Computed values

In2TeSe, sheet
functional: PET-MAD-S 1.6 (machine-learned potential)
remark: without LO-TO splitting
highest phonon wavenumber at q = 0 (without LO–TO splitting): 216 1/cm